ordered ZnS0.25Se0.75 (P-43m, no. 215) | r²SCAN+rVV10 | calculated widest DOS gap near the Fermi level EF 2.021 eV | calculated HOMO-LUMO energy gap ΔEHL 2.021 eV
Cs6Na3Ir3O2Cl16 (P1, no. 1), middle pair | LC-ωPBE | calculated widest DOS gap near the Fermi level EF 7.954 eV | calculated HOMO-LUMO energy gap ΔEHL 7.954 eV | net μ_spin per cell 2 μ_B | maximum atom-resolved spin moment 0.572 μ_B
ZnTiNb2O8 (P2, no. 3), neutral point defect V_O (site 2 of 4), 24-atom cell | HSE06 | calculated widest DOS gap near the Fermi level EF 2.800 eV | calculated HOMO-LUMO energy gap ΔEHL 1.329 eV | net μ_spin per cell 2 μ_B | maximum atom-resolved spin moment 0.826 μ_B
Ga2Se3 (C2/m, no. 12), neutral point defect Se_i, 30-atom cell | DD-r²SCANH | calculated widest DOS gap near the Fermi level EF 1.280 eV | calculated HOMO-LUMO energy gap ΔEHL 1.280 eV [observed: undoped Ga2Se3 (phase not stated): band gap = 1.9 eV]